{"formula": "HfMgO7Ti2", "sg": "C2", "case": "neutral antisite Hf on the Ti sublattice (HfTi), supercell of 33 atoms", "xc": "GW (G₀W₀@PBEsol)", "calculated largest energy gap near the Fermi level [eV]": 6.146, "calculated HOMO-LUMO energy gap ΔE_HL [eV]": 6.146}